Computed values

Sn3Ge2SiN8 in R3m, no. 160, neutral N vacancy (V_N) (site 4 of 4), 56-atom simulation cell by r²SCAN (remark: doubtful: the moment doesn't fit the electron count, so bands are partly filled on this k-mesh) => net spin moment of the cell 0.750 μB, largest spin moment on one atom 0.093 μB
In2Ga5AlP8 in P3m1, neutral P vacancy (site 3 of 8), 48-atom cell by r²SCAN => net spin moment of the cell 1 μB, largest spin moment on one atom 0.161 μB
Rb2LiTiCl6 in P-3m1, no. 164, neutral Rb vacancy (V_Rb), 30-atom simulation cell by r2SCAN+D3(BJ) => net spin moment of the cell 2 μB, largest spin moment on one atom 0.594 μB
copper(II) tantalate in Imm2, no. 44, Ag atom occupying a Cu lattice site (Ag_Cu), 1 out of 4 by N12 (remark: doubtful: the moment doesn't fit the electron count, so bands are partly filled on this k-mesh) => net spin moment of the cell 1.021 μB, largest spin moment on one atom 0.504 μB
PdAgO2 in C2/m, neutral Pd vacancy (4-fold site), 24-atom cell by GGA-PBEsol (remark: doubtful: the moment doesn't fit the electron count, so bands are partly filled on this k-mesh) => net spin moment of the cell 0.531 μB, largest spin moment on one atom 0.075 μB
nickel monoxide in R-3m, no. 166, Sc atom occupying a Ni lattice site (Sc_Ni), 1 out of 14 by r²SCAN (remark: doubtful: the moment doesn't fit the electron count, so bands are partly filled on this k-mesh) => net spin moment of the cell 1.987 μB, largest spin moment on one atom 1.537 μB
Ni2GaO4 in I41/amd, no. 141, Cu atom occupying a Ni lattice site (Cu_Ni), 1 out of 8 by HSE => net spin moment of the cell 11 μB, largest spin moment on one atom 1.511 μB
zinc-blende magnesium selenide in F-43m, no. 216, Mo atom occupying a Mg lattice site (Mo_Mg), 1 out of 27 by r²SCAN => net spin moment of the cell 4 μB, largest spin moment on one atom 2.913 μB